Within r2SCAN, the neutral Ti vacancy (Vac_Ti) in TiV3 (Fm-3m) (32-atom supercell) is found to have a DOS within ~0.4 eV of EF of 1.578 states/eV per atom.

Within HSEsol, the (11-20) surface of Au2SrYZn2 (P-3m1) (film 6.8 angstroms in thickness) (remark: doubtful: it includes the strain energy of another functional's geometry) is found to have a surface energy per unit area of 1.1 J/m2.